DFT results

Formula & Space group & Theory & Result \\
\hline
ZrNbC2 & P4/mmm & DFT (PBEsol) & V/N 11.8 Å³/atom \\
Cd$_{3}$Be$_{3}$Se$_{2}$Te$_{4}$ & Cm & MACE-MPA-0 (machine-learned potential) & E$_{form}$ -0.47 eV/atom \\